First-principles data

SevenNet-l3i5 (machine-learned potential) run on hexagonal zirconium manganese aluminum silicide Zr₃MnAl₃Si₂ [P6̄2m, hexagonal] finished: lowest optical phonon frequency at Γ (imaginary shown as negative) = 111.2 1/cm
DFT-r2SCAN run on monoclinic SrCaRuCuZn₆ [Cm, monoclinic] finished: density of states within about 0.4 eV of the Fermi energy = 0.414 states/eV per atom
r2SCAN+SOC run on tetragonal Y₂RuNi intermetallic [P4/mmm, tetragonal], substitutional Lu impurity at the Y site, 1 of 16 replaced finished: density of states within about 0.4 eV of the Fermi energy = 0.442 states/eV per atom
DFT-HSE06 run on Cs2SrMnBr6 [P-3m1], neutral Br interstitial, 30-atom cell finished: theoretical max. energy gap near EF = 2.476 eV, theoretical highest occupied to lowest unoccupied eigenvalue gap = 0.787 eV, total magnetization of the cell = 14 Bohr magnetons, maximum atom-resolved spin moment = 4.619 Bohr magnetons
r2SCAN+D3(BJ) run on NbS2F2 [P-1], neutral Nb vacancy, 30-atom cell, from the pure elements finished: ΔEf = 6.05 eV
HSE12s run on Rb2PBr5, (100) film, about 12 Å thick (on the ordered crystal's own axes), with I for the outermost Br finished: EA = 3.39 eV
DFT-PBEsol run on Sc5RuAl4 [P4/mmm], (110) surface, 7.0 Å film finished: electron work function = 4.04 eV
HSEsol run on tetragonal GaGe₂Bi [I4̄2d, tetragonal], (110) face, 8.5 Å thick film finished: electron work function = 4.30 eV
evGW@r2SCAN run on Li3AlGa2O6 [Cm], neutral O vacancy (site 3 of 4), 36-atom cell finished: theoretical max. energy gap near EF = 4.436 eV, theoretical highest occupied to lowest unoccupied eigenvalue gap = 4.436 eV
DD-RSH-CAM run on NaCrSe2 [P-3m1], neutral Se interstitial, 36-atom cell finished: theoretical max. energy gap near EF = 1.637 eV, theoretical highest occupied to lowest unoccupied eigenvalue gap = 1.637 eV, total magnetization of the cell = 27 Bohr magnetons, maximum atom-resolved spin moment = 3.213 Bohr magnetons
DFT-r2SCAN run on rhombohedral Co₃Cu₅ intermetallic [R3̄m, rhombohedral], (112̄0) face, 3.7 Å thick film finished: magnetic moment = 0.72 Bohr magnetons per atom
DFT-HSE06 run on orthorhombic PbSn₂S₂Se [Cmc2₁, orthorhombic], (100) face, 11.3 Å thick film finished: theoretical minimum vertical band gap = 1.266 eV
PET-OMAD-S (machine-learned potential) run on cubic Nb₃In intermetallic [Pm3̄n, cubic], substitutional Hf impurity at the Nb site, 1 of 24 replaced finished: substitution energy E_sub = -0.15 eV
HISS run on rhombohedral nickel oxide Ni₃O₈ [R3̄, rhombohedral] (remark: not the ground state) finished: maximum atom-resolved spin moment = 1.571 Bohr magnetons
DFT-r2SCAN run on hexagonal Co₂Al₅ intermetallic [P6₃/mmc, hexagonal], substitutional Pb impurity at the Al site (next to 6 Al and 6 Co), 1 of 20 replaced finished: substitution energy E_sub = 3.69 eV
HSE12 run on VNi3 [Pmmn], (001) surface, 8.7 Å film finished: electron work function = 4.93 eV